DFT results

Formula	Space group	System	Method	Remark	Result
rhombohedral BeHgS4Zn2	#160	under uniaxial strain of +1.5% in the [1-100] direction	PET-OMAD-S+D3(BJ) (machine-learned potential)	-	volume per atom 19 Å3/atom
Be2Zn2S3Te	Amm2	at 4 GPa	PBEsol	-	frequency of the lowest Γ-point optical mode (negative values denote imaginary frequencies) 69.28 cm-1; ε_∞ (isotropic average) 6.567; n_avg (long-wavelength limit, mean over directions) 2.562
RuCu2Al	Pmmm	-	r2SCAN	-	volume per atom 13 Å3/atom
monoclinic BiIn2S4Sb	#10	-	r2SCAN	-	mass density 5.642 g/cm^3; ⟨d_NN⟩ 2.876 angstrom; lattice parameter along the a axis 7.049 angstrom; cell parameter along the b axis 4.071 angstrom; cell parameter along the c axis 7.443 angstrom; conventional-cell β 108.4 °
TaIrSi	F-43m	-	r2SCAN	-	stiffness matrix element C44 116.5 GPa; isotropic Poisson ratio (VRH) 0.319; aggregate compressional wave velocity V_P 5.268 km s⁻¹; isotropic aggregate V_S 2.718 km s⁻¹; Θ_D (elastic) 350.2 K
ScAuO2	R-3m	-	WC	-	electron effective mass 0.62 m_0
rhombohedral Ag2As3CuSr3	#155	-1% equibiaxial strain in (10-10)	r2SCAN+rVV10	-	volume per atom 24 Å3/atom
orthorhombic Rh5Ti	#65	-	PET-MAD-S 1.6 (machine-learned potential)	without LO-TO splitting	highest phonon wavenumber at q = 0 (without LO–TO splitting) 245 cm-1
orthorhombic HgMg4Se4Te	#44	-	HSE06	-	formation energy from the elements -1.1 eV atom⁻¹
hexagonal GeMg2	#189	-	PBEsol	-	frequency of the lowest Γ-point optical mode (negative values denote imaginary frequencies) 68.60 cm-1
CsCl-type AlRh	-	-2% equibiaxial strain in (110)	HSE03	without LO-TO splitting	highest phonon wavenumber at q = 0 (without LO–TO splitting) 326 cm-1
monoclinic CdPb3Se4	#12	-2.25% equibiaxial strain in (010), other strain components zero	LDA	-	ΔE vs. the undeformed cell 12.48 meV/atom; average in-plane stress (tensile positive) -3.595 GPa